Computed values

PdNi$_{3}$In$_{2}$ (P$\bar{6}$m2), -0.5% biaxial strain parallel to (0001) by PET-OMat-S (machine-learned potential) -> mean atomic volume 16.5 Å³/atom
Ir$_{2}$NiRuAl$_{4}$ (Cmmm) by SevenNet-0 (machine-learned potential) -> mean atomic volume 13.3 Å³/atom
PtNi3GeSi3 (Pm) by PET-OMat-S (machine-learned potential) -> mean atomic volume 13.4 Å³/atom
GeCO4 (C2) by DFT-LDA -> mean atomic volume 12.8 Å³/atom
Sn$_{2}$SiGeSe$_{8}$ (P$\bar{1}$), pressure: 2 GPa by PET-OMAD-S (machine-learned potential) -> mean atomic volume 23.3 Å³/atom
TiSiN (I41md) by MACE-MPA-0 (machine-learned potential) -> mean atomic volume 11.4 Å³/atom
K$_{4}$PbTe$_{3}$ (I4/mcm) by r2SCAN meta-GGA -> mean atomic volume 36.8 Å³/atom
CdZnO2 (R-3m) by GGA-PBEsol -> mean atomic volume 11.2 Å³/atom